Calculated properties

At the DFT-PBEsol level, BiVF6 [Fm-3m] shows an average volume per atom of 18 Å3/atom.
At the PET-OMat-S+D3(BJ) (machine-learned potential) level, Ga3Al3P4N2 [P3m1] ((11-20) biaxial strain, ε = -3.6%) shows an E_strained − E_unstrained of 30.32 meV per atom and a direction-averaged in-plane stress σip (positive for tension) of -8.178 GPa.
At the DFT (LDA) level, C10H8FNO2S [P-1] (remark: doubtful: it includes the strain energy of another functional's geometry) shows an enthalpy of formation of -0.2 eV per atom.
At the DFT-PBEsol level, MnAu4Mg3 [I4/mmm] (+2.25% biaxial strain in the (001) plane, other dimensions held) shows a density of states within about 0.2 eV of the Fermi energy of 0.351 states/eV per atom, a spin polarisation in the vicinity of the Fermi level of -15.00 %, a maximum atom-resolved spin moment of 3.880 μ_B and a direction-averaged in-plane stress σip (positive for tension) of 4.345 GPa.
At the DFT-PBEsol level, BaAl4O7 [C2/c] (uniaxial strain ε = +3.6% along [001]) shows an E_strained − E_unstrained of 8.443 meV per atom and a uniaxial tensile stress (negative in compression) of 5.617 GPa.
At the DFT-PBEsol level, Ca2CrO4 [I4/mmm] (no spin) shows a density of states within about 0.4 eV of the Fermi energy of 0.468 states/eV per atom and a total energy with respect to the ferromagnetically initialized calculation of 240.2 meV per Cr atom.
According to PBEsol+DMFT, Mg2Ni2Ga3 [C2/m] has a largest paramagnetic-state d-shell local moment at long times of 0.000 μ_B, a max. instantaneous d moment of 0.926 μ_B and a ratio of the quasiparticle effective mass to the band mass of 1.086.
At the DFT-HSE06 level, MgHg2Zn3Te6 [Pmm2] shows a calculated smallest valence-to-conduction band gap at the same k-point of 1.313 eV and a mh* (harmonic average over directions) of 0.246 m0.